DFT results

formula & space group & case & experimental value & theory & result \\
\hline
tetragonal Al$_2$ZnTi$_6$ & I4/mmm & no spin & - & r2SCAN+rVV10 & ρ$_{calc}$ 4.63 g cm⁻³; crystal binding energy relative to isolated atoms 4.53 eV per atom; Fermi-level density of states 1.076 per eV per atom \\
cubic Zr$_3$Tl$_4$Te$_8$ & P4$_1$32 & - & - & r2SCAN+rVV10 & ρ$_{calc}$ 6.87 g cm⁻³; ΔE vs. competing phases 41 meV atom⁻¹; crystal binding energy relative to isolated atoms 3.90 eV per atom \\
rhombohedral AgYO$_2$ & R-3m & - & - & DFT (r2SCAN) & ρ$_{calc}$ 5.76 g cm⁻³; crystal binding energy relative to isolated atoms 5.65 eV per atom \\
Zr2Al4C5 & R-3m & - & - & r2SCAN+D4 & ρ$_{calc}$ 4.43 g cm⁻³; ΔE vs. competing phases 30 meV atom⁻¹; Fermi-level density of states 0.17 per eV per atom \\
triclinic NO$_3$CBF$_4$ & P-1 & - & - & r2SCAN+rVV10 & ρ$_{calc}$ 2.11 g cm⁻³; ΔE vs. competing phases 26 meV atom⁻¹; crystal binding energy relative to isolated atoms 4.89 eV per atom \\
monoclinic Mo$_2$NaRbO$_4$ & P2/m & - & - & r2SCAN+U & ρ$_{calc}$ 5.54 g cm⁻³; ΔE vs. competing phases 107 meV atom⁻¹ \\
orthorhombic Ga$_2$BeO$_4$ & Pnma & - & - & DFT (r2SCAN) & ρ$_{calc}$ 5.36 g cm⁻³; ΔE vs. competing phases 70 meV atom⁻¹; crystal binding energy relative to isolated atoms 5.25 eV per atom \\
tetragonal Zn$_2$Pd$_4$As & P4/mmm & - & - & DFT (r2SCAN) & ρ$_{calc}$ 9.83 g cm⁻³; ΔE vs. competing phases 51 meV atom⁻¹; crystal binding energy relative to isolated atoms 3.62 eV per atom; Fermi-level density of states 0.31 per eV per atom \\
orthorhombic SnCdYSbO$_7$ & Imma & - & - & DFT (r2SCAN) & ρ$_{calc}$ 6.62 g cm⁻³; ΔE vs. competing phases -19 meV atom⁻¹; crystal binding energy relative to isolated atoms 5.02 eV per atom \\
orthorhombic V$_2$Ca$_2$O$_7$ & Ima2 & - & - & DFT (r2SCAN) & ρ$_{calc}$ 3.82 g cm⁻³; ΔE vs. competing phases 127 meV atom⁻¹; crystal binding energy relative to isolated atoms 5.92 eV per atom \\
hexagonal Mo$_2$ScC$_3$ & P6$_3$/mmc & - & - & DFT (r2SCAN) & ρ$_{calc}$ 6.99 g cm⁻³; ΔE vs. competing phases 8 meV atom⁻¹; crystal binding energy relative to isolated atoms 6.71 eV per atom; Fermi-level density of states 0.40 per eV per atom \\
lizardite-1T (Mg$_3$Si$_2$O$_9$H$_4$) & - & - & density = 2.57 g/cm³ (lizardite, average specific gravity of natural mineral) & r2SCAN+rVV10 & ρ$_{calc}$ 2.62 g cm⁻³; ΔE vs. competing phases -6 meV atom⁻¹; crystal binding energy relative to isolated atoms 5.24 eV per atom \\